First-principles data

[r²SCAN] Ga dangling bond (backed by three N) with added F near the interface of SiO2 on the polar faces of Al0.25Ga0.75N, 0.5 Å inside Al0.25Ga0.75N from interface 1, where its (0001) metal face meets SiO2 (remark: one site in one model; the site was built around H, so may be tight; a lower structure may be missing; the passivant doesn't stay bonded at the defect; the defect moves or rebonds away from this site; not checked against measurements): binding energy (positive if bound) relative to interstitial F 4.8 Å into the Al0.25Ga0.75N (Fermi level at the VBM of Al0.25Ga0.75N) = 3.01 eV, binding energy (positive if bound) relative to interstitial F 4.8 Å into the Al0.25Ga0.75N (Fermi level at mid-gap of Al0.25Ga0.75N) = 4.11 eV, binding energy (positive if bound) relative to interstitial F 4.8 Å into the Al0.25Ga0.75N (Fermi level at the CBM of Al0.25Ga0.75N) = 3.66 eV